Calculated properties

[r²SCAN+rVV10] clean (111) surface of platinum, etch step SF6(g) → 3 F (each on 1 Pt) + SF3 (near the surface, with no covalent bond to it), where the SF3 is held as a cation (SF6 breaking its S-F bond), 1.07 nm² cell (remark: a structure isn't fully relaxed): F-S distance at the transition state (a bond that the reaction breaks) = 1.95 Å, lower bound on the transition state's imaginary frequency = 365 cm-1
[r²SCAN+rVV10] unpassivated MgO(100) surface, etch step SF4(g) → F (on 1 Mg) + SF3 (on 2 Mg and 1 O) (SF4 breaking its S-F bond), 1.41 nm² cell (remark: the saddle covers only a later part of the step): F-S distance at the transition state (a bond that the reaction breaks) = 2.57 Å